Simulation summary

Within PET-OMat-S (machine-learned potential), Nb5P in Cmmm is found to have an E_f of -0.2 eV/atom. RbCuC2 in P42/mmc was studied in AM05, where its E_f equals 0.4 eV/atom.